DFT results

Crystal	Symmetry	Functional	Result
AgTi$_{3}$S$_{6}$	P$\bar{3}$1c, trigonal	r2SCAN meta-GGA	Ag 4d electron count per atom (filled states) 9.7; centre of gravity of the occupied Ag 4d states with respect to the Fermi energy -4.26 eV; Ti 3d electron count per atom (filled states) 2.7; centre of gravity of the occupied Ti 3d states with respect to the Fermi energy -3.64 eV; S 3p electron count per atom (filled states) 4.6; centre of gravity of the occupied S 3p states with respect to the Fermi energy -3.78 eV
Sr$_{2}$MgZn$_{2}$	Immm, orthorhombic	r2SCAN meta-GGA	mean Bader effective charge Q$_{B}$ of Sr 1.24 e; mean Bader effective charge Q$_{B}$ of Mg 0.53 e; mean Bader effective charge Q$_{B}$ of Zn -1.50 e